First-principles data

With r²SCAN+rVV10//rev-vdW-DF2, we obtain for the reaction Al(N(CH3)2)(C2H5)* → Al(C2H5)* + N(CH3)2* on Al-terminated D023-ZrAl3(110) (remark: the same calculation in rev-vdW-DF2 missed its lab check) a reaction barrier measured from the adsorbed reactant of 0.78 eV.

Calculations on CH3C* → CH3* + C* on Rh(100) with rev-vdW-DF2 (remark: this method missed its lab check) yield a reaction barrier measured from the adsorbed reactant of 1.16 eV.

With HSE06 on r²SCAN geometries, we obtain for an In atom (bonded to 5 O at 2.04 to 2.19 Å) in a-In–Ga–Zn–O with cation ratio In:Ga:Zn = 2:1:2 (quenched structure 7, no defects) (remark: such values missed their lab check, which had only other elements; a learned potential made the glass) a C_Q(¹¹⁵In) of 198 MHz.

With HSE06 on r²SCAN geometries, we obtain for a Ga atom (neighbours O at 1.80, 1.84, 1.87 and 1.92 Å; nearest metal Zn at 2.91 Å; 5.99 Å from the defect) at an O vacancy holding one H (charge 0; as H on metal; the missing O was bonded to 2 In and 2 Zn; nearest metals Zn at 1.8 Å, In at 2.1 Å, Zn at 2.5 Å, In at 2.5 Å and Zn at 3.7 Å) in amorphous In-Ga-Zn oxide (In:Ga:Zn = 3:1:1) (remark: not checked against measurements; a learned potential made the glass; it may ionize in a larger cell; this method's Ga and In couplings were 30 to 70% too small in two measured radicals; the isotropic part lacks core polarization; this form is never the stable one in HSE06) an isotropic ⁶⁹Ga hyperfine interaction A_iso of 139 MHz, a smallest-magnitude principal component of the ⁶⁹Ga HFC tensor of 134 MHz, a principal value of A(⁶⁹Ga) with the second-largest magnitude of 135 MHz and a ⁶⁹Ga hyperfine coupling Azz (largest-magnitude principal value) of 147 MHz.

Calculations on O3 on the Cu(100) surface with a c(2×2) layer of Cl adatoms at fourfold hollow sites, 0.5 ML (undissociated, 0.99 molecules/nm²) with r²SCAN+rVV10 (remark: at best metastable, as a reacted form is lower in r2SCAN+rVV10; a bond of the surface opens) yield an E_def(surface) of 1.83 eV, an adsorbate distortion energy of 0.92 eV, an interaction energy of the deformed adsorbate and surface of -3.43 eV, a nonlocal correlation contribution to the adsorption energy (dispersion) of -0.34 eV, an adsorption ΔZPE of 0.04 eV and a highest harmonic wavenumber of the adsorbate of 853 cm⁻¹.

With r²SCAN+rVV10, we obtain for a single Hf adatom at a close-packed step of Ag(100) (remark: the adatom is metastable, as it's lower once it enters or rearranges the surface) a nearest-neighbour distance to Ag at the foot of the step of 2.70 Å, an adatom Bader charge at the step's foot of 1.27 e and a size of the Hirshfeld local spin moment at the step foot of 0.00 Bohr magnetons.

Calculations on an ordered monolayer of the alcohol C4H10O (R-OH → RO* + H*, R = butyl, H* on a surface anion) on bare α-Al2O3(1-102) (2.74 molecules per nm², 2 per cell) with rev-vdW-DF2 (remark: this kind of calculation missed its lab check; protons moved, so the layer isn't quite the equation's product) yield a ML thickness (top atom of uncoated substrate to top atom of film, leaving out H) of 3.0 Å.

Calculations on Ru [#225] (compressed along the [110] axis, cell otherwise free to relax) with r²SCAN (remark: not checked against measurements; in r2SCAN an instability sets in before the peak) yield a first-peak true compressive stress of the perfect crystal of 114.5 GPa, a compressive engineering strain at peak stress of 14.7 % and an ideal strength to Young's modulus ratio of 0.225.